Li2Mn5Si5O16 [P1], (110) surface by r2SCAN+U → surface energy 0.96 J/m²
Mg2Ni4C (101) [I41/amd], nonmagnetic calculation by r2SCAN meta-GGA → surface energy 1.68 J/m²